Crystal & Space group & Case & Theory & Remark & Mean bond-length relaxation (d_relaxed − d_ideal)/d_ideal from the ideal cut [%] & Maximum internuclear distance across the wire [Å] \\
\hline
Al3Ti & I4/mmm, no. 139 & isolated [110] nanowire with a diameter of 1.33 nm, made, D022, Al36Ti12 per repeat unit, i.e. 48 atoms & r2SCAN & magnetic here, unlike the bulk, perhaps spuriously & -0.9 & 12.3 \\
TaN & Fm-3m, no. 225 & isolated [110] nanowire with a diameter of 1.02 nm, made, 24 atoms/cell, cell formula Ta12N12 & r2SCAN & magnetic here, unlike the bulk, perhaps spuriously & -0.7 & 9.4 \\
W2N & I4_1/amd, no. 141 & isolated [100] nanowire with a diameter of 0.46 nm, made, 6 atoms/cell, cell formula W4N2 & r2SCAN & magnetic here, unlike the bulk, perhaps spuriously & -0.4 & 2.8 \\